Simulation summary

CoTaGe in Pnma by r2SCAN => E_f -0.4 eV atom⁻¹